{"formula": "6H-SiC", "sg": "No. 186", "case": "initial symmetry P63mc, configuration 2", "xc": "rSCAN", "remark": "doubtful: it includes the strain energy of another functional's geometry", "energy per atom referenced to form 1 in space group P63mc [meV atom⁻¹]": -0.24}